Simulation summary

Formula	Space group	Case	Theory	Result
cubic BN (boron nitride)	#216	Si-for-N substitution	r2SCAN	Bader charge of the Si atom in charge state -1 2.68 e
dissociation of adsorbed CH₃N(CH₂)CHC(CH₂)O into adsorbed CH₂N(CH₂)CHC(CH₂)O and H on Cu(111)	-	-	harmonic transition-state theory on RPBE//rev-vdW-DF2	lg(k_fwd/s⁻¹) at 200 °C 1.3; lg(k_fwd/s⁻¹) at 300 °C 3.3; lg(k_fwd/s⁻¹) at 400 °C 4.6; log10 of the reverse reaction rate per site in s⁻¹ at unit coverages and 300 °C 10.2